Simulation summary

* pristine TiN(100), reaction [C4H9S]* + Ru(tmm)(CO)3 → [C4H9S]Ru(tmm)(CO)2* + CO (Ru(tmm)(CO)3 = tricarbonyl(trimethylenemethane)ruthenium) at a full inhibitor layer of butanethiol (bound by BuSH → C4H9S* + ½ H2; 5.6 per nm²), less one molecule per cell,, lateral cell area 1.78 nm², under 10 Pa of gas: transition-state theory on rev-vdW-DF2//r2SCAN+rVV10 (remark: not checked against measurements; from a constrained structure, not a true saddle; the reference layer relaxed to a lower form; with estimated vibrations) decadic logarithm of the rate coefficient in s⁻¹ for reaction out of the adsorbed state at 250 °C -21.2
* Be–Mo pair (neutral atoms, isolated), Be → Mo (at rest), vs. E_lab, classical scattering on the repulsive part of V(r), lowest state found: scalar-relativistic r2SCAN (remark: not checked against measurements) elastic stopping cross section at 109 eV 37.9 eV Å², elastic stopping cross section at 328 eV 61.8 eV Å², elastic stopping cross section at 1094 eV 91.3 eV Å², elastic stopping cross section at 3282 eV 111 eV Å²
* bilayer of α-In2Se3-type Ga2S3 (fourfold side up) on α-In2Se3-type Ga2S3 (fourfold side down) in AbBcA BcAaB stacking, stacking sequence read from the bottom up, capital letters denote anions: optB86b-vdW (remark: not checked against measurements; sensitive to the choice of valence shells) distance from the top atomic plane of the lower layer to the bottom atomic plane of the upper layer 3.035 angstrom
* amorphous SiBCN with 8 at.% H (Si28B24N54C8H10 model), reaction Si-N + NH3 → Si-NH2 + H-N of one molecule with one Si-N bond, one typical reaction site, bond length 1.74 Å, first shell of the attacked Si: 4 N, of the leaving N: 1 B and 2 Si at 116° and 121° to the bond: r2SCAN+rVV10 (remark: this method missed its lab check on reaction energies; the glass is a bond-switching model; other bonds change too; this glass's gap and easiest reactions may be those of defects; the attacked bond doesn't fully break) reaction energy ΔE referenced to the isolated molecule and the bare glass, negative if favorable 1.63 eV
* nickel monosilicide (NiSi) (Pnma, orthorhombic), sulfur interstitial migration, parallel to [010], the direction of highest diffusivity, at equilibrium S replaces one Ni and pushes it off its site: PBEsol + harmonic transition-state theory on rescaled r2SCAN geometries and vibrations (remark: not checked against measurements; the small cell strains the saddle, raising its energy; the barrier within one plane is at rougher settings; one saddle of the network is mostly a move of host atoms, with an assumed prefactor; an unconverged hop may be higher; a lower path may have been missed; most of the impurity would be trapped at vacancies, so a measured diffusivity would be lower) log10 diffusivity (m²/s, T = 100 °C) -25.5, log10 diffusivity (m²/s, T = 400 °C) -17.3, log10 diffusivity (m²/s, T = 800 °C) -13.4, activation energy for diffusion from the Arrhenius slope at 400 °C 1.37 eV, log10 D0 (D0 in m²/s, T = 400 °C) -7.0
* amorphous InGaZnO_x (In/Ga/Zn molar ratio 2/3/1), In atom (neighbours O at 2.06, 2.08, 2.10 and 2.16 Å; nearest metal Ga at 3.19 Å; 4.06 Å from the defect) at an O vacancy (charge +1; the missing O was bonded to 1 In, 1 Ga and 1 Zn; nearest metals Ga at 1.7 Å, Zn at 2.0 Å, In at 2.1 Å, In at 3.2 Å and Zn at 3.5 Å): LAK on r2SCAN geometries (remark: not checked against measurements; a learned potential made the glass; the isotropic part lacks core polarization; this form is never the stable one in HSE06) A_iso(¹¹⁵In) 192 MHz, weakest principal hyperfine coupling to the indium-115 nucleus 188 MHz, principal value of A(¹¹⁵In) with the second-largest magnitude 188 MHz, principal ¹¹⁵In hyperfine coupling constant of greatest magnitude 199 MHz
* gas-phase reaction H2O + Si(OCH3)(OSiH3)3 → CH3OH + Si(OH)(OSiH3)3, second reactant: a molecular model of a methoxy group; surface modeled: silica: PBE0-D3(BJ)//ωB97X-D3(BJ) (remark: not checked against measurements) ΔH‡(298 K) relative to separated reactants on the singlet surface 76.3 kJ mol⁻¹
* gas-phase silylation Ir(acac)(cod) + Si2H6 → Ir(SiH3)(cod) + SiH3OC(CH3)(CHC(CH3)(O)), acac: acetylacetonate, cod: 1,5-cyclooctadiene: transition-state theory with Eckart tunneling on ωB97M-V//ωB97X-D3(BJ) (remark: not checked against measurements; a far lower saddle may exist) log10 rate constant (cm3 molecule-1 s-1, 100 °C, high-P limit) -23.8, log10 rate constant (cm3 molecule-1 s-1, 200 °C, high-P limit) -20.9, log10 rate constant (cm3 molecule-1 s-1, 300 °C, high-P limit) -19.7, log10 rate constant (cm3 molecule-1 s-1, 400 °C, high-P limit) -19.0
* native copper oxide modeled as Cu2O(100) with 5.6 bridging OH nm⁻², reaction [C4H9O3P]H* + Ru(EtCp)2 → [C4H9O3P]Ru(EtCp)* + EtCpH (Ru(EtCp)2 = bis(ethylcyclopentadienyl)ruthenium) at a full inhibitor layer of butylphosphonic acid (bound by BuPO3H2 + OH* → PC4H10O3* + H2O; 5.6 per nm²), lateral cell area 1.43 nm², under 10 Pa of gas: transition-state theory on r2SCAN+rVV10 (remark: not checked against measurements; a surface atom is drawn up, over an unknown barrier; crowded by its periodic images; from a constrained structure, not a true saddle; with estimated vibrations) Arrhenius Ea of the reaction from the adsorbed state at 250 °C 8.32 eV, log10 of the first-order pre-exponential factor for reaction of the adsorbed species in s⁻¹ at 250 °C 14.0, decadic logarithm of the rate coefficient in s⁻¹ for reaction out of the adsorbed state at 250 °C -66.1
* clean (111) surface of copper, reaction [C6H5S]* + Hf(NMe2)4 → NMe2* + [C6H5S]Hf(NMe2)3 (Hf(NMe2)4 = tetrakis(dimethylamido)hafnium) at a full inhibitor layer of benzenethiol (bound by PhSH → C6H5S* + ½ H2; 5.4 per nm²), less one molecule per cell,, 1.48 nm² supercell: r2SCAN+rVV10 (remark: not checked against measurements; a higher saddle may lie on the way; an inhibitor lifts off the surface, over an unknown barrier; from a constrained structure, not a true saddle) transition-state energy referenced to the reactants at infinite separation 1.72 eV, barrier height measured from the adsorbed state 2.38 eV
* dissociative electron ionisation of an isolated SeH(NCO) molecule giving neutral Se(NCO), H⁺ and 2 outgoing electrons: B2GP-PLYP-D3(BJ)//ωB97X-D3(BJ) (remark: not checked against measurements) Eth (thermochemical, 0 K) 16.47 eV
* Pt in place of one Si atom 1.4 Å below the Si-terminated NiSi2(111) surface: BEEF-vdW on rescaled rev-vdW-DF2 geometries (remark: the same calculation in rev-vdW-DF2 missed its lab check on pure metals) E_f(Pt_Si) with respect to solid Pt and Si -0.32 eV, segregation energy ΔE_seg referenced to a like site 4.6 Å beneath the surface (negative values favour this site) 0.29 eV